First-principles data

1. an O vacancy with added F near the interface of monoclinic HfO2(001) on amorphous SiO2, 5.9 Å into the monoclinic HfO2 from interface 1: r2SCAN (remark: one site in one model; not checked against measurements) Eb(F) at constant q = +1 (vs. free F atom, Eb > 0 means bound) 7.30 eV, Eb(F) at constant q = 0 (vs. free F atom, Eb > 0 means bound) 6.04 eV, Eb(F) at constant q = -1 (vs. free F atom, Eb > 0 means bound) 5.89 eV, binding energy (positive if bound) relative to a free F atom (Fermi level at the VBM of monoclinic HfO2) 4.50 eV, binding energy (positive if bound) relative to a free F atom (Fermi level at mid-gap of monoclinic HfO2) 6.79 eV, binding energy (positive if bound) relative to a free F atom (Fermi level at the CBM of monoclinic HfO2) 6.03 eV
2. nitrogen dangling bond with three Ga neighbours plus an added F atom, near the interface of SiO2 grown on the polar faces of GaN, 1.1 Å into the GaN from interface 2, the N face, (000-1), of GaN against SiO2: r2SCAN (remark: one site in one model; the site was built around H, so may be tight; a lower structure may be missing; the passivant doesn't stay bonded at the defect; the defect moves or rebonds away from this site; not checked against measurements) Eb(F) at constant q = -1 (vs. free F atom, Eb > 0 means bound) 2.38 eV, E_bind(F) (isolated-atom reference, exothermic positive, EF at midgap of GaN) 2.24 eV, energy gain on capture of a neutral F atom from vacuum (Fermi level at the GaN conduction-band minimum, positive if exothermic) 2.95 eV
3. missing O atom with added F near the SiO2/Si(001) interface (model 3), 5.6 Å into the amorphous SiO2 from interface 1: HISS (remark: one site in one model; includes a wider rearrangement of the stack; not checked against measurements) Eb(F) at constant q = +1 (vs. free F atom, Eb > 0 means bound) 7.25 eV, E_bind (isolated F atom reference, EF = E_VBM(Si), > 0 if bound) 5.89 eV
4. vacant O site with F introduced at the defect near the boundary between HfO2 and (001)-oriented Si, 6.5 Å into the amorphous HfO2 from interface 1, the upper (001) face of Si against HfO2: r2SCAN (remark: one site in one model; a lower structure may be missing; not checked against measurements) E_bind (isolated F atom reference, EF = E_VBM(Si), > 0 if bound) 6.31 eV, Eb vs. free F atom (EF at Si midgap, positive if bound) 6.69 eV
5. near-interfacial V_O defect with one F atom added, a-La2O3 on a-HfO2, 0.5 Å into the amorphous HfO2 from interface 1: HSE06 (remark: one site in one model; a lower structure may be missing; not checked against measurements) energy required to remove the F atom to a free atom, with the Fermi level at the VBM of amorphous La2O3 3.18 eV, Eb(F) at EF = midgap of a-La2O3 (vs. free F atom, Eb > 0 means bound) 5.55 eV
6. N dangling bond plus added F (two Si back-bonds) near the Si3N4/GaN polar-face interfaces, 2.7 Å into the amorphous Si3N4 from interface 1, the Ga face, (0001), of GaN against Si3N4: r2SCAN (remark: one site in one model; the carrier is trapped on other atoms nearby; the site was built around H, so may be tight; a lower structure may be missing; not checked against measurements) Eb(F) at constant q = 0 (vs. free F atom, Eb > 0 means bound) 2.06 eV, binding energy relative to an isolated F atom (positive if bound) with the Fermi level at the valence band maximum of GaN 2.06 eV
7. O vacancy–F complex near the amorphous Al2O3/bixbyite In2O3(001) interface, 0.0 Å into the amorphous Al2O3 from interface 2: HSE06 (remark: one site in one model; includes a wider rearrangement of the stack; a lower structure may be missing; not checked against measurements) fluorine binding energy relative to the gas-phase atom (Fermi level at the valence-band maximum of In2O3 in the bixbyite structure, positive if favourable) 3.22 eV, energy gain on capture of a neutral F atom from vacuum (Fermi level at the gap centre of In2O3 in the bixbyite structure, positive if exothermic) 4.52 eV, fluorine binding energy referenced to the isolated atom in the n-type limit (Fermi energy at the CBM of bixbyite In2O3, positive if favorable) 5.82 eV
8. Ga dangling bond (backed by three As) after F addition, near the HfO2/GaAs(110) interface, 0.9 Å into the GaAs from interface 1, the upper (110) face of GaAs against HfO2: HSE06 (remark: one site in one model; the site was built around H, so may be tight; a lower structure may be missing; the passivant also bonds to other atoms; not checked against measurements) Eb(F) at constant q = 0 (vs. free F atom, Eb > 0 means bound) 5.87 eV, binding energy relative to an isolated F atom (positive if bound) with the Fermi level at the valence band maximum of GaAs 4.84 eV, E_bind(F) (isolated-atom reference, exothermic positive, EF at midgap of GaAs) 5.47 eV, energy gain on capture of a neutral F atom from vacuum (Fermi level at the GaAs conduction-band minimum, positive if exothermic) 5.70 eV
9. near-interfacial V_O defect with one F atom added, a-ZrO2 on a-Al2O3, 0.6 Å into the amorphous ZrO2 from interface 1: HSE06 (remark: one site in one model; a lower structure may be missing; not checked against measurements) energy required to remove the F atom to a free atom, with the Fermi level at the VBM of amorphous ZrO2 2.19 eV, Eb(F) at EF = midgap of a-ZrO2 (vs. free F atom, Eb > 0 means bound) 4.72 eV
10. an O vacancy with added F near the interface of amorphous Al2O3 on β-Ga2O3(-201), 6.0 Å into the β-Ga2O3 from interface 1: HSE06 (remark: one site in one model; not checked against measurements) Eb(F) at constant q = +1 (vs. free F atom, Eb > 0 means bound) 6.28 eV, binding energy (positive if bound) relative to a free F atom (Fermi level at the VBM of β-Ga2O3) 2.69 eV, binding energy (positive if bound) relative to a free F atom (Fermi level at mid-gap of β-Ga2O3) 4.78 eV, binding energy (positive if bound) relative to a free F atom (Fermi level at the CBM of β-Ga2O3) 4.93 eV
11. C on Si's site with added F near the interface of nitrided SiO2 on the polar faces of 4H-SiC, 0.7 Å into the 4H-SiC from interface 1, the Si face, (0001), of 4H-SiC against nitrided SiO2: HSE06 (remark: one site in one model; not checked against measurements) Eb(F) at constant q = +2 (vs. free F atom, Eb > 0 means bound) 4.35 eV, Eb(F) at constant q = +1 (vs. free F atom, Eb > 0 means bound) 6.02 eV, Eb(F) at constant q = 0 (vs. free F atom, Eb > 0 means bound) 4.64 eV, Eb(F) at constant q = -1 (vs. free F atom, Eb > 0 means bound) 6.32 eV, BE vs. free F atom (EF at 4H-SiC VB edge, positive = bound) 6.02 eV, binding energy relative to an isolated F atom with the Fermi level at midgap of 4H-SiC (positive = bound) 4.81 eV
12. O vacancy–F complex in the interface region of Al2O3 on the As-terminated (001) surface of GaAs, 1.8 Å into the amorphous Al2O3 from interface 1, the upper As-terminated (001) face of GaAs against Al2O3: HSE06 (remark: one site in one model; not checked against measurements) binding energy relative to an isolated F atom (positive if bound) with the Fermi level at the valence band maximum of GaAs 5.81 eV